NbF5 in C2/m | r²SCAN+rVV10 | hole mass (at 18° from [10−1]): 22 m_e | hole mass (at 17° from [101]): 36 m_e
Na2Ca3PuO6 in C2/m | DFT (r2SCAN) | hole mass (at 13° from [101]): 8.4 m_e | hole mass (at 13° from [10−1]): 23 m_e | hole mass (along b): 25 m_e
CsTl3(SeO3)2 in P-3 | DFT (r2SCAN) | hole mass (in the ab plane): 1.2 m_e | hole mass (along c): 0.57 m_e
TmSc3(BO3)4 in P-1 | DFT (r2SCAN) | hole mass (at 16° from [011]): 2.2 m_e | hole mass (at 15° from the normal to the bc plane): 2.5 m_e | hole mass (at 10° from [01−1]): 4.1 m_e